With r2SCAN+rVV10, we obtain for Ba2BiAs [Cmcm] an absorption cross section per unit volume of a small sphere in water from 400 to 700 nm of 8.3 μm²/μm³ and an absorption cross section per unit volume of a small sphere in water from 700 to 1350 nm of 3.2 μm²/μm³. Calculations on monoclinic InCdICl2 [No. 11] with r2SCAN+rVV10 yield a valence-band separation E_v1 − E_v2 of 0.02 eV. Calculations on monoclinic Ca3SbP [No. 12] with r2SCAN+rVV10 yield an average volume of calcium atoms by Bader partitioning of 16.1 Å3, an average volume of antimony atoms by Bader partitioning of 55.5 Å3 and an average volume of phosphorus atoms by Bader partitioning of 48.4 Å3. Calculations on triclinic Cr3Co3Sb2O16 [No. 1] with r2SCAN+U yield a hole effective mass m_h* at 3° to the [110] axis of 2.2 m_e, a hole effective mass m_h* at 7° to the [1−10] axis of 10 m_e and a hole eff. mass (6° from ab-plane normal) of 47 m_e. With DFT-r2SCAN, we obtain for SrMgSi2P4 [I-4] a n(Si 3p) per atom summed over filled states of 2.5, a n(P 3p) per atom summed over filled states of 4.2 and a P 3p-band center vs. VBM (occupied states) of -2.43 eV. With r2SCAN+rVV10, we obtain for monoclinic Sn3Ag2YSe6 [No. 12] a Fermi-level density of states of 0.31 per eV per atom. With r2SCAN+rVV10, we obtain for tetragonal SnF4 (stannic fluoride) [No. 139] an electric field gradient V_zz at Sn of -25.3 ×10²¹ V/m² and an asymmetry parameter of the electric field gradient at Sn of 0.00. Calculations on tetragonal Ca2Fr3H7 [No. 139] with DFT-r2SCAN yield a hole effective mass m_h* in the (001) plane of 0.84 m_e and a m_h* along c of 16 m_e. Calculations on monoclinic MoWLa2C3 [No. 8] with DFT-r2SCAN yield a modulus of rigidity (G) of 76.9 GPa, a Young's modulus of elasticity of 195 GPa, a Poisson's ratio ν of 0.26, a crystal density of 8.52 g cm⁻³, a hydrostatic bulk modulus of 134 GPa and a universal anisotropy index (5G_V/G_R + K_V/K_R − 6) of 0.38. With DFT-r2SCAN, we obtain for triclinic RuCuLaBaO6 [No. 1] a nearest-neighbour bond length d(Ru–O) of 1.94 angstrom, a nearest-neighbour bond length d(Cu–O) of 1.97 angstrom, a nearest-neighbour bond length d(La–O) of 2.46 angstrom and a nearest-neighbour bond length d(Ba–O) of 2.68 angstrom. With DFT-r2SCAN, we obtain for orthorhombic Al2Ti3Hf3 [No. 47] a resistivity–mean free path product along the worst axis of 21.4 ×10⁻¹⁶ Ω m². With DFT-r2SCAN, we obtain for tetragonal GaMn5V4 [No. 123] a volume per atom of 13.7 Å^3/atom. Calculations on YCrS3 [Pnma] with DFT-r2SCAN yield a volume per atom of 18.2 Å^3/atom. Calculations on orthorhombic RuZrAs [No. 62] with DFT-r2SCAN yield an average volume of zirconium atoms by Bader partitioning of 13.8 Å3, an average volume of ruthenium atoms by Bader partitioning of 17.9 Å3 and an average volume of arsenic atoms by Bader partitioning of 17.8 Å3. With DFT-r2SCAN, we obtain for orthorhombic ZrY3As4 [No. 65] a volume per atom of 23.4 Å^3/atom. Calculations on monoclinic RhNaF5 [No. 15] with DFT-r2SCAN yield an effective mass of electrons of 21.00 m_e. With r2SCAN+rVV10, we obtain for monoclinic C14H18BrNOS [No. 4] a dE_g/dP of -104 meV/GPa, a theoretical change in band gap per unit volumetric strain of 1.11 eV, a theoretical V(∂E_g^dir/∂V) of 1.07 eV and a hydrostatic bulk modulus of 10.6 GPa. With r2SCAN+rVV10, we obtain for triclinic SnP2O3Cl8 [No. 2] an n-type DOS effective mass of 1.0 m_e, a N_c at room temperature of 2.6e+19 per cm³, a ΔE to next CB of 0.36 eV, a m_h* of 46 m_e, a hole density-of-states effective mass of 14 m_e and a hole effective density of states (Nv) at room temperature of 1.3e+21 per cm³. With DFT-r2SCAN, we obtain for orthorhombic RhCo5Zr6 [No. 65] a volume per atom of 16.8 Å^3/atom. Calculations on triclinic C12H20CuN12Na2O18 [No. 2] with r2SCAN+rVV10 yield a modulus of rigidity (G) of 12.3 GPa, a Young's modulus of elasticity of 32.9 GPa, a Poisson's ratio ν of 0.33, a crystal density of 2.06 g cm⁻³, a hydrostatic bulk modulus of 26.2 GPa and a universal anisotropy index (5G_V/G_R + K_V/K_R − 6) of 8.2. Calculations on monoclinic DyPm2K3Te6 [No. 12] with r2SCAN+rVV10 yield a nearest-neighbour bond length d(Dy–Te) of 3.10 angstrom, a nearest-neighbour bond length d(Pm–Te) of 3.16 angstrom and a nearest-neighbour bond length d(K–Te) of 3.47 angstrom. With DFT-r2SCAN, we obtain for Li3ScBr4Cl2 [C2] a valence-band separation E_v1 − E_v2 of 0.13 eV. With r2SCAN+rVV10, we obtain for Ba3Mg2P4 [C2/m] a theoretical E_gap of 0.00 eV. With DFT-r2SCAN, we obtain for orthorhombic SnPd3Sr4 [No. 25] an E_f of -0.61 eV per atom.